DFT results

At the PET-MAD-S 1.6 (machine-learned potential) level, Ni3C [P6322] (+2.25% biaxial strain in the (10-10) plane, other dimensions held) shows a strain energy of 13.63 meV atom⁻¹ and a ⟨σ$_∥$⟩ (tension positive) of 9.604 GPa.
According to PBEsol+D3(BJ), metallic silver (under biaxial strain of +1.5% in the (111) plane) (remark: doubtful: the k-mesh, or the interpolation on it, may be too coarse) has a strain energy of 5.027 meV atom⁻¹ and a ⟨σ$_∥$⟩ (tension positive) of 3.416 GPa.
At the SevenNet-l3i5 (machine-learned potential) level, V$_2$IrNi$_2$Si$_4$ [P3m1] (uniaxial strain ε = -2% along [0001]) shows a strain energy of 1.518 meV atom⁻¹ and a uniaxial stress σ (positive in tension) of -1.749 GPa.
According to DFT (r2SCAN), RbGaHf$_2$O$_6$ [P4/mmm] (under biaxial strain of +1.5% in the (110) plane) (remark: doubtful: two programs disagree under PBEsol) has a strain energy of 6.258 meV atom⁻¹.
At the PET-OMat-S+D3(BJ) (machine-learned potential) level, HfSn2SSe5 [P3m1] (-0.75% uniaxial strain along [1-100]) shows a strain energy of 0.413 meV atom⁻¹ and a uniaxial stress σ (positive in tension) of -0.719 GPa.
At the DFT (PBEsol) level, In$_3$S$_4$ [Fd$\bar{3}$m] (under biaxial strain of +2% in the (001) plane) (remark: doubtful) shows a strain energy of 2.722 meV atom⁻¹.
According to DFT (r2SCAN), Ba2AuN [Cmcm] (+1% biaxial strain in the (001) plane) has a strain energy of 0.988 meV atom⁻¹ and a ⟨σ$_∥$⟩ (tension positive) of 0.689 GPa.
According to DFT (PBEsol), ordered Mg$_{0.5}$Zn$_{0.5}$S [P$\bar{4}$m2] (under biaxial strain of +1.5% in the (001) plane) has a strain energy of 1.905 meV atom⁻¹ and a ⟨σ$_∥$⟩ (tension positive) of 0.971 GPa.
According to r2SCAN+D3(BJ), AgSe2O5 [C2/c] (-1.5% biaxial strain in the (001) plane) has a strain energy of 1.640 meV atom⁻¹ and a ⟨σ$_∥$⟩ (tension positive) of -0.950 GPa.
According to CHGNet 0.3.0 (machine-learned potential), AgAlGeO$_4$ [I$\bar{4}$] (+2.4% (001) biaxial strain, out-of-plane dimension fixed) has a strain energy of 5.773 meV atom⁻¹ and a ⟨σ$_∥$⟩ (tension positive) of 2.499 GPa.
At the PET-MAD-S 1.6 (machine-learned potential) level, ordered In$_{0.6}$Al$_{0.2}$Ga$_{0.2}$P$_{0.2}$As$_{0.8}$ [C2] (under biaxial strain of -1.5% in the (100) plane) shows a strain energy of 3.070 meV atom⁻¹ and a ⟨σ$_∥$⟩ (tension positive) of -1.325 GPa.
According to SCAN+rVV10, Bi8Te3 [R-3m] (-1% uniaxial strain along [0001]) has a strain energy of 0.320 meV atom⁻¹ and a uniaxial stress σ (positive in tension) of -0.352 GPa.
According to CHGNet 0.3.0 (machine-learned potential), ordered AgCuAl$_{0.5}$In$_{0.5}$GaSe$_2$Te$_2$ [C2] (under biaxial strain of -1% in the (100) plane) has a strain energy of 0.417 meV atom⁻¹ and a ⟨σ$_∥$⟩ (tension positive) of -0.231 GPa.
According to rev-vdW-DF2, In$_6$TeSe$_2$S$_3$ [P3m1] (uniaxial strain ε = -2% along [11$\bar{2}$0]) has a strain energy of 2.082 meV atom⁻¹ and a uniaxial stress σ (positive in tension) of -1.139 GPa.
At the HISS level, CaCuO$_2$ [Cmmm] (+3% (010) biaxial strain, out-of-plane dimension fixed) shows a strain energy of 19.99 meV atom⁻¹ and a ⟨σ$_∥$⟩ (tension positive) of 8.613 GPa.
According to PET-OMat-S (machine-learned potential), GdYP$_2$ [R$\bar{3}$m] (+2.4% (0001) biaxial strain, out-of-plane dimension fixed) has a strain energy of 14.89 meV atom⁻¹ and a ⟨σ$_∥$⟩ (tension positive) of 4.104 GPa.
According to PET-OMAD-S (machine-learned potential), Zr$_3$In$_2$S$_6$ [C2/m] (-2.25% (010) biaxial strain, out-of-plane dimension fixed) has a strain energy of 7.900 meV atom⁻¹ and a ⟨σ$_∥$⟩ (tension positive) of -2.614 GPa.
At the DFT (PBEsol) level, ScAgV2O7 [C2] (-0.8% uniaxial strain along [100]) shows a strain energy of 0.238 meV atom⁻¹ and a uniaxial stress σ (positive in tension) of -0.615 GPa.
According to MACE-MPA-0 (machine-learned potential), Nb4WCr3N4 [Amm2] (+1% uniaxial strain along [100], other dimensions held) has a strain energy of 1.621 meV atom⁻¹ and a uniaxial stress σ (positive in tension) of 4.425 GPa.
According to DFT (PBEsol), ordered Hg$_{0.8}$Zn$_{0.2}$Se$_{0.2}$Te$_{0.8}$ [R3m] ([0001] axis strained by +1%, remaining dimensions unchanged) has a strain energy of 0.732 meV atom⁻¹ and a uniaxial stress σ (positive in tension) of 0.756 GPa.
According to EAM (force field), WNi$_7$ [P$\bar{6}$m2] (uniaxial strain ε = -3% along [1$\bar{1}$00]) has a strain energy of 3.373 meV atom⁻¹ and a uniaxial stress σ (positive in tension) of -3.940 GPa.
According to PET-OMat-S (machine-learned potential), Ti$_2$NbCo$_6$Ni$_3$ [R3m] (+1% (11$\bar{2}$0) biaxial strain, out-of-plane dimension fixed) has a strain energy of 3.237 meV atom⁻¹ and a ⟨σ$_∥$⟩ (tension positive) of 4.290 GPa.
According to MEAM (force field), PtNi$_4$ [I4/m] (under biaxial strain of +1.6% in the (001) plane) has a strain energy of 4.778 meV atom⁻¹ and a ⟨σ$_∥$⟩ (tension positive) of 4.128 GPa.
At the rev-vdW-DF2 level, ordered Sn$_{0.5}$Si$_{0.5}$C$_3$ [Amm2] (uniaxial strain ε = -1% along [010]) shows a strain energy of 0.115 meV atom⁻¹ and a uniaxial stress σ (positive in tension) of -0.186 GPa.